DFT results

HCl/a-HfO2 at 0.8 HCl adsorbed per nm², with 6.7 OH per nm² before adsorption, removal of one surface atom as H2O(g), surface area of 1.20 nm² per cell / HSE06//r2SCAN+rVV10 (remark: not checked against measurements; a rebuilt layer, which a real surface needn't reach; an upper bound; one patch of a glass that a learned potential made) / removal energy at the easiest site found, with any ligands taken from the surface 1.29 eV